Calculated properties

Compound; Symmetry; Case; Method; Remark; Result
amorphous In-Zn oxide (In:Zn = 2:1); -; "Zn atom (bonded to 4 O; 3.95 Å from the defect) at an O vacancy holding one H (charge +1; as H on metal; the missing O was bonded to 3 In and 1 Zn; nearest metals Zn at 2.2 Å, In at 2.2 Å, In at 2.3 Å, In at 2.3 Å and Zn at 3.4 Å)"; DFT (r2SCAN); "not checked against measurements; a learned potential made the glass; without the cell's charged background, about 0.2 eV higher per unit of positive charge; with the core hole its sign may differ"; "initial-state Zn 1s core-level binding energy shift relative to the Zn average in the defect-free film 0.22 eV; initial-state Zn 1s core-level binding energy shift relative to the same atom in the defect-free structure -0.12 eV"
reaction TiCl4(g) + 5/2 SiH4(g) → TiSi2(s) + 1/2 SiCl2(g) + 7/2 H2(g) + 3 HCl(g); -; -; optB88-vdW//rev-vdW-DF2; this method missed its lab check, putting depositions too far uphill; "electronic energy of reaction 3.25 eV; Gibbs free energy of reaction at 200 °C and 1 bar partial pressure of each gas 1.19 eV; Gibbs free energy of reaction at 300 °C and 1 bar partial pressure of each gas 0.79 eV; Gibbs free energy of reaction at 400 °C and 1 bar partial pressure of each gas 0.39 eV"
bare Ru(0001) versus amorphous Si3N4 with 4.3 F and 4.3 NH per nm²; -; "initial uptake of tricarbonyl(trimethylenemethane)ruthenium after the inhibitor (dimethylamino)trimethylsilane (100 Pa; a full layer wherever it stays), p_precursor = 10 Pa"; transition-state theory on r²SCAN+rVV10 (no better than guessing on published processes); "this method missed its lab check on sticking probabilities; first steps on ideal surfaces, not a film's selectivity; one patch of a glass that a learned potential made; the limits are for a further step that takes 1 s or no time; the slab has a lower form; this approach missed its lab check on selectivity; uptake on Ru(0001) is rough; uptake on fluorinated Si3N4 may be too low"; "lower limit of log10 of the uptake rate on Ru(0001) over that on fluorinated Si3N4 (250 °C) 0.0; lower limit of log10 of the uptake rate on Ru(0001) over that on fluorinated Si3N4 (350 °C) -0.2; upper limit of log10 of the uptake rate on Ru(0001) over that on fluorinated Si3N4 (250 °C) 2.1; upper limit of log10 of the uptake rate on Ru(0001) over that on fluorinated Si3N4 (350 °C) 2.6"
gas-phase electron-impact dissociative ionization e + HNO → NH⁺ + O + 2e; -; -; CCSD(T)//ωB97X-D3(BJ); "not checked against measurements; a ground state's spin is unsure; spin-contaminated"; 0 K thermochemical threshold energy 18.51 eV
corundum (aluminum oxide); -; N–C complex (N_O–C_O), charge +1, spin 1, about C1 symmetry, nucleus: Al with 5 O at 1.86 to 1.99 Å and 1 C at 2.02 Å, 2.02 Å from the atom with the most spin; r²SCAN on HSE06 geometries; "the ground state is unsure; the isotropic part lacks core polarization"; "isotropic ²⁷Al HFCC 60.8 MHz; ²⁷Al anisotropic hyperfine constant b (A∥ = a + 2b) 6.95 MHz"
Ga2O3 in the amorphous phase; -; O atom (bonded to 3 Ga at 1.82 to 1.93 Å), undefected host, quenched structure no. 2; HSE06 on r²SCAN geometries; "such values missed their lab check; a learned potential made the glass"; ¹⁷O quadrupolar coupling constant C_Q 6.60 MHz
Ta atom at the [1-100]-axis symmetric tilt grain boundary on the (11-24) plane of hcp Ru; -; solute coverage of one atom per 0.65 nm²; DFT-PBEsol; only its sign in r2SCAN was checked against measurements; Rice-Wang change in work of separation per solute atom, solute at its most stable site on either fracture surface (negative if embrittling) 0.02 eV
amorphous InGaZnO4 of low density (5.24 g/cm³); -; "Ga atom (bonded to 4 O; 1.80 Å from the defect) at an O vacancy (charge 0; the missing O was bonded to 2 Ga and 1 Zn; nearest metals Ga at 1.7 Å, Ga at 1.8 Å, Zn at 1.9 Å, Zn at 2.9 Å and Zn at 3.6 Å)"; LAK on r²SCAN geometries; "such values missed their lab check; a learned potential made the glass"; ⁷¹Ga quadrupole coupling constant (C_Q) -18.5 MHz
amorphous mixed oxide of indium, gallium and zinc in the atomic proportions 3:1:2; -; "O atom (bonded to 1 In, 1 Ga and 1 Zn; 2.58 Å from the defect) at an O vacancy holding one H (charge +1; as H on metal; the missing O was bonded to 3 In and 1 Ga; nearest metals In at 2.0 Å, In at 2.2 Å, In at 2.3 Å, Ga at 2.8 Å and Zn at 3.2 Å)"; DFT (r2SCAN); "such values missed their lab check; a learned potential made the glass"; "¹⁷O quadrupolar coupling constant C_Q 4.56 MHz; EFG asymmetry parameter η 0.35"
amorphous SiO2 with 4.1 Si-CH3 per nm²; -; "C atom (bonded to 3 H and Al; one of 2 alike) of intact adsorbed AlMe2Cl, coverage 0.69 per nm²"; PBEsol ΔSCF on r²SCAN+rVV10 geometries; "not checked against measurements; one small patch, and a learned potential made the glass"; shift in C 1s binding energy from that of C bonded to 3 H and Al in gas-phase dimethylaluminum chloride (DMAC) -2.09 eV
hexagonal TlBi2; P6/mmm, hexagonal; after r2SCAN structural relaxation; HSE06 + Boltzmann transport with a constant relaxation time; "the same calculation in r2SCAN missed its lab check on Hall coefficients for a constant mean free path; without dispersion, so weakly bound layers or chains may lie too far apart; the lattice has imaginary phonons at 295 K in one or more functionals; a component's sign depends on the scattering that is assumed"; "low-field Hall coefficient R_0 for H ∥ a at T = 295 K 0.127 ×10⁻¹⁰ m³/C; normal Hall coefficient at 295 K in a weak magnetic field parallel to c (negative for n-type conduction) -2.26 ×10⁻¹⁰ m³/C; direction-averaged initial slope dρ_H/dB of the ordinary Hall resistivity at 295 K (negative if electron-like) -0.668 ×10⁻¹⁰ m³/C"
gaseous BCl; -; name: boron monochloride; ωB97M-V//ωB97X-D3(BJ); "not checked against measurements; more diffuse functions might bind the anion more; the ion is at best metastable"; "EA_ad -0.13 eV; VDE (anion) 0.09 eV"
bare (111)-oriented copper surface; -; "surface Cu atom (bonded to 9 Cu, and to Ge of the adsorbate; level with the adsorbate-free surface's top heavy atom; one of 2 alike) beside intact adsorbed Ge2H6, areal coverage of 1.14 per square nanometer"; r²SCAN+rVV10; "partly dissociated, with a bond stretched by over 18%; at best metastable, as a reacted form is lower"; "smallest bonded Cu–Cu distance 2.48 Å; longest Cu–Cu bond 2.57 Å; Cu(surface)-Ge(adsorbate) bond distance 2.86 Å"
gaseous RhF(CO)3⁺; -; doublet, cation of: tricarbonylfluororhodium; ωB97X-D3(BJ); -; largest C–Rh–F bond angle 180 deg
Sn-doped Σ9 (114)[1-10] symmetric tilt grain boundary in bcc Mo; -; solute coverage of one atom per 0.84 nm²; DFT (r2SCAN); this method missed its lab check; impurity segregation energy from substitutional solution in bulk molybdenum, energetically most favourable site (negative if bound) -1.23 eV
zinc-blende SiGe; -; vacancy–vacancy complex (V_Si–V_Ge), an ordered alloy, charge -3, spin 1/2, about C1 symmetry, nucleus: Si with 3 Ge at 2.48 to 2.60 Å and 1 Si at 2.80 Å, 4.29 Å from the atom with the most spin; DD-PBE0 on HSE06 geometries; sensitive to the k-mesh; Voronoi spin population of the atom 0.000 electrons